wurtzite GaN (space group #186), interstitial N, charge state -1 by r2SCAN -> atoms-in-molecules (AIM) charge of one gallium atom 2.8 Å from the defect's center 1.61 e, average Bader charge of 3 N atoms 3.0 Å from the defect center -1.61 e, atoms-in-molecules (AIM) charge of one gallium atom 3.2 Å from the defect's center 1.62 e, average Bader charge of 2 N atoms 3.3 Å from the defect center -1.60 e, atoms-in-molecules (AIM) charge of one nitrogen atom 3.7 Å from the defect's center -1.62 e
β-Ga2O3 (space group #12), complex of N substituting for O and N substituting for O, charge state 0, at the O site coordinated by 3 Ga at 1.84–1.94 Å by r2SCAN -> average Bader charge of 4 Ga atoms 2.3 Å from the defect center 1.83 e, average Bader charge of 2 Ga atoms 2.4 Å from the defect center 1.94 e, average Bader charge of 4 O atoms 2.7 Å from the defect center -1.31 e, average Bader charge of 4 O atoms 3.6 Å from the defect center -1.30 e, atoms-in-molecules (AIM) charge of one oxygen atom 3.9 Å from the defect's center -1.30 e, atoms-in-molecules (AIM) charge of one gallium atom 4.4 Å from the defect's center 2.00 e